Calculated properties

## LiRuAl2 [Fm-3m], (111) surface
r2SCAN meta-GGA results
surface energy: 1.4 J m-2

## silicon dioxide (100) [I4̄2d]
r2SCAN meta-GGA results
remark: may be polar
surface energy: 3.2 J m-2
experiment: SiO2 (amorphous): mean surface energy 0.259 J/m² (296 K, heat of solution)

## Ge₃MoZr₄ (101) [I4/mcm]
r2SCAN meta-GGA results
surface energy: 1.9 J m-2

## AlIMgTe₂ (105) [I4̄2d]
r²SCAN+rVV10 results
surface energy: 0.5 J m-2

## BaNaO₆ScW (110) [F4̄3m]
r2SCAN meta-GGA results
surface energy: 1.3 J m-2

## BiInF6 [R-3], (11-23) surface
r²SCAN+rVV10 results
surface energy: 0.4 J m-2

## Ga₂Mn (121) [P1̄]
r2SCAN meta-GGA results
surface energy: 0.9 J m-2

## Ba₄F₄LiNa₃Te₄ (110) [P4̄2m]
r²SCAN+rVV10 results
surface energy: 0.8 J m-2

## antimony sulfobromide (100) [Pnma]
r²SCAN+rVV10 results
surface energy: 0.2 J m-2

## Mg₃Si₂Th₄ (111) [Amm2]
r2SCAN meta-GGA results
surface energy: 0.9 J m-2

## ThCr2Si2-type SrCo2Si2 [I4/mmm], (001) surface, another cut, no spin
r2SCAN meta-GGA results
surface energy: 1.2 J m-2

## LiGdSi2N4 [Pca21], (100) surface
r2SCAN meta-GGA results
surface energy: 2.0 J m-2